1. Bi1 S1 Sb1 Se1 Te1 (space group Cm), +2% biaxial strain in the (100) plane, other dimensions held: r²SCAN+D4 calculated band-gap energy 0.53 eV
2. intermetallic La<sub>3</sub>AuGa<sub>2</sub> (space group P4/mmm), -2.25% biaxial strain in the (001) plane: DFT-PBEsol (remark: without LO-TO splitting) highest phonon wavenumber at q = 0 (without LO–TO splitting) 132 cm^-1
3. Hg4 Se2 Te5 Zn3 (space group R3m): DFT-HSE06 average volume per atom 30.9 Å³ per atom
4. intermetallic Cu<sub>2</sub>Ag<sub>5</sub> (space group C2/m): PET-OMat-S (machine-learned potential) incompressibility 97 GPa
5. Cu1 Ga1 Se1 Te1 (space group Cc): DFT-r2SCAN lowest zone-center optical phonon frequency (negative if imaginary) 55.29 cm^-1
6. ordered In<sub>0.8</sub>Ga<sub>0.2</sub>As<sub>0.2</sub>Sb<sub>0.8</sub> (space group R3m): BEEF-vdW electronic DOS in a window of about ±0.2 eV centered on the Fermi energy 0.043 states/eV per atom
7. Sr2MnMgO2Se2 (space group Cm): DFT-HSE06 E<sub>f</sub> -2.14 eV atom⁻¹
8. intermetallic Al<sub>2</sub>RuPd (space group Fm-3m), on the lattice of Hf2RuPd: PET-OMAD-S (machine-learned potential) (remark: without LO-TO splitting) highest phonon wavenumber at q = 0 (without LO–TO splitting) 194 cm^-1